Task: estimate the r²SCAN result for Ag_Si in NiSi (Pnma, no. 62) (remark: not checked against measurements).
Answer: formation energy relative to that of Ag's most stable site (extreme Ni-rich limit, where a native defect costs no energy) 0.00 eV, formation energy relative to that of Ag's most stable site (extreme Si-rich limit, where a native defect costs no energy) 2.11 eV and formation energy relative to that of Ag's most stable site (chemical potentials midway between their two extremes) 0.00 eV

Task: estimate the r²SCAN result for Ag_Mo in MoSi₂ (I4/mmm, no. 139) (remark: not checked against measurements).
Answer: formation energy relative to that of Ag's most stable site (extreme Mo-rich limit, where a native defect costs no energy) 5.08 eV, formation energy relative to that of Ag's most stable site (extreme Si-rich limit, where a native defect costs no energy) 0.00 eV and formation energy relative to that of Ag's most stable site (chemical potentials midway between their two extremes) 0.65 eV